Simulation summary

crystal; symmetry; case; method; remark; highest zone-center phonon frequency [cm-1]
SiHF3; Cmc21; at 6 GPa; vdW-DF-cx; without LO-TO splitting; 2365